DFT results

Task: estimate the HSE06 hybrid DFT result for a (001) film of MnSi2 (about 15 Å thick, with Ge for the outermost Si) (remark: doubtful).
Answer: work function 4.57 eV

Task: estimate the HSE06 hybrid DFT result for the (10-11) surface of V4C3 [R-3m] (10.0 Å film).
Answer: work function 4.77 eV